{"compound": "wurtzite GaN", "space_group": "P63mc", "system": "Mn on Ga's site next to a vacancy of N, charge -1, spin 2, about C1 symmetry, nucleus: Ga with 3 N at 1.97 to 2.02 Å, 2.76 Å from the atom with the most spin", "method": "HSE06 hybrid DFT", "remark": "may be spin-contaminated", "⁶⁹Ga quadrupolar coupling constant CQ [MHz]": 13.5, "asymmetry of the EFG tensor": 0.52, "local spin population from Voronoi analysis [electrons]": -0.217, "Ns↑ − Ns↓ in the atom's PAW sphere [electrons]": -0.083, "p contribution to the site's PAW-sphere spin magnetisation [electrons]": -0.081}